## I in place of one W atom 4.4 Å below the W(110) surface
rev-vdW-DF2 results
vertical position of I above the clean surface's outermost atoms: -4.47 Å
I displacement from the ideal lattice site: 0.05 Å
minimum I–W interatomic distance: 2.74 Å
net charge on iodine (Bader partitioning): -0.42 e
Δr_max (host atoms): 0.10 Å

## Si/Ti-terminated C54-TiSi2(131) with one Ti atom at 2.8 Å depth replaced by I, lattice parameters a < b < c, I moves off the lattice site on relaxation
rev-vdW-DF2 results
remark: a host atom moved far off its site; metastable, as a structure with a displaced host atom lies over 1 eV lower
vertical position of I above the clean surface's outermost atoms: -2.03 Å
I displacement from the ideal lattice site: 0.92 Å
minimum I–Si interatomic distance: 2.62 Å
minimum I–Ti interatomic distance: 2.66 Å
net charge on iodine (Bader partitioning): -0.41 e
Δr_max (host atoms): 1.24 Å

## I in place of one Al atom in the top plane of the Al-terminated Al3Ti(110) surface, I relaxes off the site
rev-vdW-DF2 results
vertical position of I above the clean surface's outermost atoms: 1.53 Å
I displacement from the ideal lattice site: 2.06 Å
minimum I–Al interatomic distance: 2.61 Å
minimum I–Ti interatomic distance: 3.03 Å
net charge on iodine (Bader partitioning): -0.69 e
Δr_max (host atoms): 0.22 Å

## Si-terminated NiSi2(111) slab with I substituted at one Si site 3.0 Å below the surface
rev-vdW-DF2 results
remark: a whole plane shifted sideways, so it may depend on the slab's size
vertical position of I above the clean surface's outermost atoms: -2.69 Å
I displacement from the ideal lattice site: 0.40 Å
minimum I–Ni interatomic distance: 2.49 Å
minimum I–Si interatomic distance: 2.88 Å
net charge on iodine (Bader partitioning): -0.03 e
Δr_max (host atoms): 1.21 Å